1. ScRuNiSi2 in I-4m2, neutral Ni vacancy, 25-atom cell: DFT-LDA DOS near EF (about ±0.4 eV) 0.546 states/eV per atom
2. Al4Ni2Mn in R-3m, no. 166, Ni-site Ag (AgNi), 1/8 substitution: HISS (remark: doubtful: the cells may be in different spin or electronic states, so their differences needn't come from the stated change) DOS near EF (about ±0.4 eV) 0.192 states/eV per atom, spin polarisation near the Fermi level 15.35 %, M_tot per cell 10.91 μB
3. SrMoW5S8 in P1: r2SCAN meta-GGA (remark: doubtful: the cells may differ in a second way, such as a distortion that only some of them made, so their differences needn't come from the stated change) DOS near EF (about ±0.4 eV) 0.391 states/eV per atom, mixing energy relative to SrMo6S8 and SrW6S8 in the R-3 structure -7.550 meV/atom
4. LaCaN4 in C2, no. 5: DFT (PBEsol) DOS near EF (about ±0.4 eV) 0.448 states/eV per atom
5. AgCu4Zn8 in C2/m, In substituting for Zn (12-fold site), 1 in 16: r²SCAN+SOC DOS near EF (about ±0.4 eV) 0.174 states/eV per atom
6. Pt4S4Se3Te in P3m1, no. 156, Pt-site Cr (CrPt) (next to 6 Se), 1/12 substitution: r²SCAN+rVV10 DOS near EF (about ±0.4 eV) 0.166 states/eV per atom, spin polarisation near the Fermi level 9.02 %, M_tot per cell 2.867 μB, maximum spin magnetic moment on a single atom 3.019 μB
7. Zn2MoHf2 in Cmmm, no. 65, Mo-site Ti (TiMo), 1/7 substitution: N12 DOS near EF (about ±0.4 eV) 0.821 states/eV per atom
8. Mo6Ti2CN3 in C2, no. 5, neutral Mo antisite on the Ti site (MoTi), 36 atoms per supercell: HSE06 hybrid DFT DOS near EF (about ±0.4 eV) 0.345 states/eV per atom
9. distrontium cuprate in Immm, no. 71: WC DOS near EF (about ±0.4 eV) 0.126 states/eV per atom
10. ZnY4Se3 in I4/mmm, no. 139: HSE06 hybrid DFT DOS near EF (about ±0.4 eV) 0.369 states/eV per atom
11. Zr6C2NSe3 in C2/m, no. 12, Se-site P (PSe) (site 1 of 2), 1/9 substitution: HSE06 hybrid DFT DOS near EF (about ±0.4 eV) 0.312 states/eV per atom
12. SnPdPt6 in P4/mmm, no. 123: HSE06 hybrid DFT DOS near EF (about ±0.4 eV) 0.726 states/eV per atom
13. AlAgAu2 in P4/mmm, no. 123, neutral Ag antisite on the Au site (AgAu), 32 atoms per supercell: DFT (PBEsol) DOS near EF (about ±0.4 eV) 0.288 states/eV per atom
14. tetragonal IrV, vanadium-site W (W_V), 1/16 substitution: WC DOS near EF (about ±0.4 eV) 1.041 states/eV per atom
15. CuSrGe in P4/nmm, no. 129, neutral Sr antisite on the Cu site (SrCu), 24 atoms per supercell: r²SCAN+SOC DOS near EF (about ±0.4 eV) 0.538 states/eV per atom
16. Cu2ZrCa in P4/mmm, no. 123: BEEF-vdW DOS near EF (about ±0.4 eV) 0.822 states/eV per atom